Computed values

r2SCAN+U run on MnCrSbO6 [P4_2nm] finished: magnetic moment per atom = 0.00 μ_B/atom
r²SCAN run on ThMn2Fe2Si4 [P4mm] finished: magnetic moment per atom = 0.00 μ_B/atom
r²SCAN run on LiHf2Zr3Ga3 [P63/mcm] finished: magnetic moment per atom = 0.00 μ_B/atom
r²SCAN run on CoS [R-3m] finished: magnetic moment per atom = 0.00 μ_B/atom
r2SCAN+rVV10 run on Mg2MnN2 [I4/mmm] finished: magnetic moment per atom = 0.00 μ_B/atom
r2SCAN+U run on Ba2BiCoO6 [I4/mmm] finished: magnetic moment per atom = 0.00 μ_B/atom
r²SCAN run on Tl2PbGeSe4 [I-42m] finished: magnetic moment per atom = 0.00 μ_B/atom
r²SCAN run on Au3Ga [Pmmn] finished: magnetic moment per atom = 0.00 μ_B/atom
r2SCAN+U run on NaNi(SO4)F [C2/c] finished: magnetic moment per atom = 0.00 μ_B/atom
r2SCAN+rVV10 run on Hg3SbAsS3 [P3] finished: magnetic moment per atom = 0.00 μ_B/atom
r²SCAN run on CsAu [P4_2/nmc] finished: magnetic moment per atom = 0.00 μ_B/atom
rev-vdW-DF2 run on Na2RhH2 [I4/mmm] finished: magnetic moment per atom = 0.00 μ_B/atom
r2SCAN+rVV10 run on RbAlS2 [I-42d] finished: magnetic moment per atom = 0.00 μ_B/atom
r²SCAN run on Y2Cu15Al2 [R-3m] finished: magnetic moment per atom = 0.00 μ_B/atom
r²SCAN run on IrPb [P6/mmm] finished: magnetic moment per atom = 0.00 μ_B/atom
PBE0 run on Ba5Pb11F32 [I4/mmm] finished: magnetic moment per atom = 0.00 μ_B/atom
r2SCAN+rVV10 run on ScCrO3 [R-3] finished: magnetic moment per atom = 0.00 μ_B/atom
r²SCAN run on SrPd2P2 [I4/mmm] finished: magnetic moment per atom = 0.00 μ_B/atom
r²SCAN run on Ni9Ga7 [Immm] finished: magnetic moment per atom = 0.00 μ_B/atom
r2SCAN+rVV10 run on Ag4(AsO4)Cl [P2_1] finished: magnetic moment per atom = 0.00 μ_B/atom
PBE run on Mn2Hf2Ta3O13 [C2/m] finished: magnetic moment per atom = 0.00 μ_B/atom
r2SCAN+rVV10 run on Rb2PtI6 [P4/mnc] finished: magnetic moment per atom = 0.00 μ_B/atom
r2SCAN+rVV10 run on Tl3ErBr6 [C2] (remark: 4f moments left out) finished: magnetic moment per atom = 0.00 μ_B/atom
r²SCAN run on Sc3Ru3SiAs2 [P-62m] finished: magnetic moment per atom = 0.00 μ_B/atom